We ran HSE06 on r2SCAN geometries on an O atom (bonded to 2 Ga and 1 Zn; 3.91 Å from the defect) at interstitial H (charge -1; as a hydroxyl; nearest metals Ga at 2.4 Å, Ga at 2.5 Å, Zn at 2.5 Å, Zn at 3.2 Å and In at 3.4 Å) in amorphous InGaZnO4 of low density (4.75 g/cm³) (remark: such values missed their lab check; a learned potential made the glass; metals trap two of the electrons, and in HSE06 such forms are almost never as stable as charge +1; includes a lasting rearrangement of the glass) and found that its ¹⁷O quadrupolar coupling constant C_Q is 4.03 MHz.